Calculated properties

Q: What does hybrid DFT (HSE06) give for Pt$_{2}$TeCl$_{6}$ (space group P$\bar{1}$)?
A: The calculated least direct gap is 2.58 eV.

Q: What does hybrid DFT (HSE06) give for Cs2HgPtCl6 (space group I4/mmm)?
A: The calculated least direct gap is 2.70 eV.